Calculated properties

orthorhombic Zn6STe5 (C222) by Stillinger-Weber (force field) => minimum optical phonon frequency ω_min at the Γ point (imaginary modes negative) 72.42 cm^-1